DFT results

Within hybrid DFT (HSE06), TiNiSi-type RuScSi (structure optimized with r2SCAN, axes chosen so that c > a > b) is found to have an average Fermi velocity of 3.49 ×10⁵ m/s.
Within rev-vdW-DF2, the fragmentation of an adsorbed star-shaped C4 cluster into adsorbed CCC and a carbon adatom on ruthenium (10-15) (star-C4: three bare carbon atoms around a fourth) (remark: not checked against measurements) is found to have a ΔrE for separately adsorbed species of -1.14 eV.
The etch step (*O)SiF3 + HF(g) + H2O(g) → *OH + H2O(g) + SiF4(g) (HF breaking the last Si-O back bond, with H2O as the proton's relay; once the site has reacted with 1 HF) on F-terminated α-quartz SiO2(0001) (9.7 F/nm²) (1.44 nm² slab model) was studied in r²SCAN+rVV10 (remark: the saddle covers only a later part of the step), where its vibrational zero-point correction to ΔE‡ with respect to the pre-reaction adsorption complex equals 0.05 eV and its zero-point energy difference, transition state minus isolated reactants equals 0.21 eV.
Within hybrid DFT (HSE06), the V_O–V_O complex in ordered Hf0.5Zr0.5O2 (Pc) (polar orthorhombic phase, Hf and Zr in alternate (001) planes, charge -1, spin 1/2, on the O site with 2 Hf and 2 Zr at a mean 2.19 Å and the O site with 2 Hf and 2 Zr at a mean 2.19 Å, about C1 symmetry, nucleus: Zr with 6 O at 2.07 to 2.24 Å, 3.4 Å from the atom with the most spin) (remark: not checked against measurements; this charge is never the stable one) is found to have a quadrupole interaction constant eQV_zz/h for zirconium-91 of -35.0 MHz and a nuclear quadrupole coupling asymmetry η of 0.24.
the gas-phase dissociation PdCp(allyl)⁺ → Pd(allyl) + Cp⁺ was studied in ωB97M-V//ωB97X-D3(BJ) (remark: not checked against measurements), where its reaction energy for dissociation at 0 K equals 4.46 eV.
the electron-induced ion-pair dissociation of gaseous Ir(CO)(NO) into CO⁺ and Ir(NO)⁻ was studied in ωB97M-V//ωB97X-D3(BJ) (remark: not checked against measurements), where its thermodynamic energy threshold E_thr at 0 K equals 15.18 eV.
the homogeneous gas reaction in which Ta(CH3)3Cl2 and BH3 swap ligands to yield TaH(CH3)3Cl and BH2Cl was studied in collision-limit rate theory on PBE0-D3(BJ)//ωB97X-D3(BJ) (remark: not checked against measurements; no saddle was found, and the real rate may be far lower), where its decadic logarithm of an upper limit on the reaction rate constant in cm³ per molecule per second at 100 °C in the high-pressure limit equals -19.2, its decadic logarithm of an upper limit on the reaction rate constant in cm³ per molecule per second at 200 °C in the high-pressure limit equals -16.8, its decadic logarithm of an upper limit on the reaction rate constant in cm³ per molecule per second at 300 °C in the high-pressure limit equals -15.1 and its decadic logarithm of an upper limit on the reaction rate constant in cm³ per molecule per second at 400 °C in the high-pressure limit equals -13.9.
A Ru atom (bonded to 6 C, and to 2 Al and 2 Ru of the surface) of intact adsorbed (2,4-dimethylpentadienyl)(ethylcyclopentadienyl)ruthenium on RuAl(110) (clean surface) (θ = 1.00 nm⁻²) was studied in RPBE ΔSCF on r²SCAN+rVV10 geometries (remark: its lab check passed, but had no case like this; partly dissociated, with a bond stretched by over 18%; its calibration, in a metal, may not carry over; less sure for a transition metal in a compound), where its BE(Ru 3d5/2) relative to the Fermi edge with single-line experimental calibration equals 279.57 eV.